First-principles data

According to DFT (r2SCAN), SiO2 (space group #152) (α-quartz, uniaxial compression along [2-1-10], all other stress components relaxed) has a lateral strain normal to both the load axis and [01-10] at 0.8% axial compression of 0.1 %, a lateral strain normal to both the load axis and [01-10] at 2% axial compression of 0.2 %, a lateral strain normal to both the load axis and [01-10] at 4% axial compression of 0.3 %, a lateral strain normal to both the load axis and [01-10] at 6% axial compression of 0.4 %, a lateral strain normal to both the load axis and [01-10] at 8% axial compression of 0.4 % and a lateral strain normal to both the load axis and [01-10] at 10% axial compression of 0.5 %. According to harmonic transition-state theory on rev-vdW-DF2, CH3C(CH3)(O)NC(CH3)N(ads) → CH3C(CH3)NC(CH3)N(ads) + O(ads) on the Cu(111) surface (remark: this method missed its lab check on barriers) has a decadic logarithm of the forward rate coefficient in s⁻¹ at 200 °C of 5.1, a decadic logarithm of the forward rate coefficient in s⁻¹ at 300 °C of 6.5, a decadic logarithm of the forward rate coefficient in s⁻¹ at 400 °C of 7.4 and a log10 of the reverse rate constant in s⁻¹ at 300 °C, per site at unit coverages of 6.9. According to r2SCAN+rVV10//PBE0-D3(BJ), the gas-phase reaction Al(N(CH3)2)2(MeCp) → AlH(N(CH3)2)2 + cyclo[C(CH2)CHCHCHCH] (remark: not checked against measurements) has a Δ_rH(298 K) of 179.7 kJ mol⁻¹. According to RPBE//rev-vdW-DF2, the elementary step Al(CH3)Cl2* + * → AlCl2* + CH3* on Mo(110) (remark: no saddle, as the path falls straight to the products; a reactant or product has no intact minimum; further bonds break past the saddle) has an apparent barrier along the proposed path, referenced to the gas-phase reactant of -0.43 eV.